Zr2SnGeO8 (space group I-42m) | MACE-MPA-0 (machine-learned potential) | bulk modulus B_0: 205 GPa
B6N3As2P (space group No. 157) | GFN1-xTB (tight binding) | bulk modulus B_0: 218 GPa
Cd4SeS2Te (space group No. 6) | Stillinger-Weber (force field) | bulk modulus B_0: 54 GPa
Na4Br3Cl (space group Pm-3m) | PBE | bulk modulus B_0: 20 GPa
L12 CuPt3 (space group No. 221) | EAM (force field) | bulk modulus B_0: 263 GPa
Cd2HfSnO6 (space group R3) | MACE-MPA-0 (machine-learned potential) | bulk modulus B_0: 162 GPa
sodium hydride (NaH) (space group No. 225) | PBEsol | bulk modulus B_0: 25 GPa; vs expt.: bulk modulus 19 GPa (NaCl)
Al2Ga4P3As3 (space group No. 8) | SevenNet-0 (machine-learned potential) | bulk modulus B_0: 71 GPa